Calculated properties

Within PBE+D4, a Cu-for-Ag substitution (9-fold site) in Ag5O6I [R-3c] (1 of 10 replaced) (remark: doubtful) is found to have a net spin moment of the cell of 0.128 μB and a largest spin moment on one atom of 0.092 μB.